RPBE predicts that Al5Cu3Ni4MnTi(11-20) (R3m) (remark: on (11−20), N next to Cu and Ti, H to Ni and Ti) has a final-state energy EFS for NH3 dissociation (adjacent fragments, RPBE) of -0.87 eV.